DFT results

Q: What does LAK on r2SCAN geometries give for the nearest metal to an H on metal at an O vacancy holding one H (charge +1) in amorphous InGaZnO4 of low density (4.75 g/cm³) (remark: such values missed their lab check; a learned potential made the glass)?
A: The magnitude of the ⁶⁷Zn quadrupole coupling constant C_Q, averaged over 4 sites where the metal is Zn is 24.3 MHz, the ⁶⁷Zn NMR quadrupolar coupling magnitude abs(C_Q), lowest of 4 Zn sites is 19.4 MHz, the maximum absolute nuclear quadrupole coupling constant C_Q of zinc-67 among 4 sites where that atom is zinc is 31.3 MHz and the site-to-site variation in the absolute ⁶⁷Zn quadrupole coupling constant C_Q (1σ, 4 zinc sites) is 5.4 MHz.